DFT results

## triclinic Ba2In2Sb2P (P-1, no. 2)
r2SCAN+rVV10 results
ε″ (interband, 0.5 eV): 17
ε″ (interband, 0.75 eV): 21
ε″ (interband, 1 eV): 20
ε″ (interband, 1.25 eV): 14
ε″ (interband, 1.5 eV): 12
ε″ (interband, 2 eV): 12

## rhombohedral Hf2AsS2 (R-3m, no. 166)
r2SCAN+rVV10 results
Hf 5d partial density of states at the Fermi level per eV per Hf atom: 0.57
As 4s partial density of states at the Fermi level per eV per As atom: 0.011
As 4p partial density of states at the Fermi level per eV per As atom: 0.084
S 3p partial density of states at the Fermi level per eV per S atom: 0.13